DFT results

Formula & Symmetry & Case & Theory & Remark & Average of the three principal values of the ¹⁹⁵Pt hyperfine tensor [MHz] \\
\hline
4H-SiC & P6$_{3}$mc, no. 186 & Pt$_{i}$, 4H polytype, charge +1, spin 1/2, about C1 symmetry, nucleus: Pt with 3 C at 1.93 to 2.18 Å and 4 Si at 2.14 to 2.53 Å, part of the defect, 1.93 Å from the atom with the most spin & DD-PBE0 on HSE06 geometries & transition-metal guests' couplings missed their lab check; much of the isotropic part may be the PAW potential's error; the orbital term is left out, and may be large & -382 \\